First-principles data

BaMgAuGa2 (Imm2), (100) surface, 11.1 Å film by HSE06 (remark: doubtful: it includes the strain energy of another functional's geometry) → surface energy σ 0.9 J m⁻²
tetragonal Au1 Zr8 (I4/mmm), (001)-oriented surface, film thickness 8.4 Å by HSE06 → average DOS within approximately ±0.2 eV of the Fermi level 0.623 states/eV per atom
orthorhombic ordered In0.375Ga0.375Al0.25N (C222) by LDA → calculated widest gap in the density of states around E_F 1.130 eV, calculated HOMO-LUMO gap 1.130 eV
CuInSnSe4 (I-4) by HSE06 → V/N 27 Å3/atom
hexagonal Be1 Na1 P1 (P-6m2), Al_Be center, substituted fraction x = 1/12 by PBEsol → calculated widest gap in the density of states around E_F 0.518 eV, calculated HOMO-LUMO gap 0.000 eV
triclinic ordered Ba2SiSe0.5S3.5 (P1) by HSE06 → heat of formation -1.8 eV atom⁻¹
monoclinic Ag1 Cd2 In2 Na1 S6 (Pm) by vdW-DF-C09 → hole effective mass m_h* harmonically averaged over directions 0.387 m_0
RbMgCl3 (Pm-3m), neutral Mg interstitial, 40-atom cell, from the pure elements by HSE06 → defect formation energy 4.0 eV
monoclinic Ga2 Mn3 Zn2 (C2/m), He_i^{0} center, 28-atom simulation cell by PBEsol → average DOS within approximately ±0.4 eV of the Fermi level 0.650 states/eV per atom, electron spin polarization in an energy window around E_F -21.44 %, M_tot per cell 31.33 μ_B
tetragonal ordered BaIn3.5Al0.5 (P-4m2) by LDA → average DOS within approximately ±0.4 eV of the Fermi level 0.317 states/eV per atom
rhombohedral Bi1 Fe2 O6 Sc1 (R3) by PBEsol+DMFT → largest long-lived d-shell local moment in the paramagnetic state 4.714 μ_B, highest instantaneous on-site magnetic moment of the d electrons 4.741 μ_B
PdPt5AlIn (Immm) by HSE06 → aggregate shear-wave velocity V_S 2.146 km/s, θ_D^el 289.1 K
HfCrRuAl (F-43m) by r2SCAN (remark: doubtful: the gap is so narrow that the bands may be inverted) → conduction-band effective mass 0.42 m_0
orthorhombic As3 Ba4 Mg4 O2 P1 (Amm2) by PBEsol (remark: doubtful: the gap is so narrow that the bands may be inverted) → conduction-band effective mass 0.13 m_0
tetragonal Au1 Ga2 Sc3 (P4/mmm), (110)-oriented surface, film thickness 4.8 Å by rev-vdW-DF2 → calculated band gap 0.0 eV
orthorhombic Ni1 Ru1 Si1 (Pnma) by r2SCAN-L (remark: doubtful: it includes the strain energy of another functional's geometry) → heat of formation -0.5 eV atom⁻¹
trigonal Ge1 O6 Si1 Sn1 (P312) by PBEsol → c33 338.3 GPa, c44 137.3 GPa, ν_H 0.261, longitudinal acoustic velocity (polycrystalline average) 8.262 km/s, aggregate shear-wave velocity V_S 4.700 km/s, θ_D^el 729.0 K
rhombohedral Cd4 S4 Se3 Zn3 (R3m), Vac_Cd^{0} center (site 1 of 4), 42-atom simulation cell by PBEsol (remark: doubtful: the moment doesn't fit the electron count, so bands are partly filled on this k-mesh) → M_tot per cell 0.717 μ_B, largest atomic spin magnetic moment 0.096 μ_B
tetragonal ordered MgSe0.8Te0.2 (I-4m2), (100)-oriented surface, film thickness 4.3 Å by MS0 → ionization potential (IP) 5.9 eV
L12 Ni3Ge, Mn_Ge center, substituted fraction x = 1/8 by r2SCAN → a 3.537 Å, average distance from the dopant site to its 12 nearest neighbors 2.514 Å, relative change in volume per atom 0.333 %
orthorhombic Al6 Fe5 Ni1 (Cmmm), (010)-oriented surface, film thickness 6.0 Å by PBEsol+DMFT → largest long-lived d-shell local moment in the paramagnetic state 1.438 μ_B, highest instantaneous on-site magnetic moment of the d electrons 2.074 μ_B, quasiparticle mass enhancement 1/Z 2.960
trigonal Cu1 F6 Mg1 Na1 (P312), (11-20)-oriented surface, film thickness 5.1 Å by SevenNet-l3i5 (machine-learned potential) → surface energy σ 0.5 J m⁻²
rhombohedral C1 N1 Ti1 V1 (R3m), C_i^{0} center, 32-atom simulation cell by r2SCAN → largest host-atom relaxation distance 0.551 Å
V2Mn3CoSi2 (R3m), (11-20) surface, 3.9 Å film by PBEsol (remark: doubtful) → electron work function 4.7 eV